{"formula": "Ru2Al3", "sg": "I4/mmm", "case": "Rh migration by the vacancy mechanism, starting from Rh on Al's site and a vacancy of Al, whose lowest pair has Rh moved to Ru's site", "xc": "r²SCAN", "remark": "this method missed its lab check; an upper bound", "activation energy of diffusion at a fixed vacancy concentration [eV]": 0.75}
{"formula": "OsAl", "sg": "Pm-3m", "case": "copper diffusion by exchange with a vacancy, substituting for Al, as a complex with a vacant Al site", "xc": "PBEsol on r²SCAN geometries", "remark": "the same calculation in r2SCAN missed its lab check; an upper bound; a lower path may be missing", "activation energy of diffusion at a fixed vacancy concentration [eV]": 3.09}